{"formula": "Y3PdZn3Ge2(10-10) surface", "sg": "P-62m", "case": "17.8 Å thick layer", "xc": "hybrid DFT (HSE06)", "work function [eV]": 3.0}
{"formula": "SrMgIn2Al", "sg": "I-4m2", "xc": "hybrid DFT (HSE06)", "density of states within about 0.4 eV of the Fermi level [states/eV per atom]": 0.219}
{"formula": "La2Pt3As", "sg": "Fmmm", "case": "P substituting for As, 1 in 6", "xc": "DFT (r2SCAN)", "lattice constant a [Å]": 8.078, "lattice constant b [Å]": 8.806, "lattice constant c [Å]": 15.30, "mean distance from the doped site to its 3 nearest neighbours [Å]": 2.343, "change in volume per atom [%]": -0.473}
{"formula": "Sr3MnN3", "sg": "P6_3/m", "case": "P incorporated on the N sublattice, 1 out of 12", "xc": "hybrid DFT (HSE06)", "net spin moment of the cell [μB]": 6, "largest spin moment on one atom [μB]": 1.998}
{"formula": "AuNbS3", "sg": "P21/m", "case": "sheet, 1 layer", "xc": "DFT-LDA", "remark": "doubtful: the gap is so narrow that the bands may be crossed or inverted", "calculated smallest direct gap [eV]": 0.323}
{"formula": "NbMnAs", "sg": "P-62m", "xc": "PET-OMat-S (machine-learned potential)", "remark": "not the ground state", "shear modulus (Hill average) [GPa]": 63.84, "Young's modulus (Hill average) [GPa]": 165.2, "elastic constant C11 [GPa]": 203.2, "elastic constant C12 [GPa]": 64.27, "elastic constant C13 [GPa]": 121.0, "elastic constant C33 [GPa]": 194.2}
{"formula": "Hf2InN", "sg": "P6_3/mmc", "case": "neutral In interstitial, 32 atoms per supercell", "xc": "DFT (PBEsol)", "density of states within about 0.4 eV of the Fermi level [states/eV per atom]": 0.352}
{"formula": "Al2Ge2O7(001) surface", "sg": "C2/c", "case": "9.1 Å thick layer", "xc": "DFT (PBEsol)", "surface energy [J/m2]": 1.1}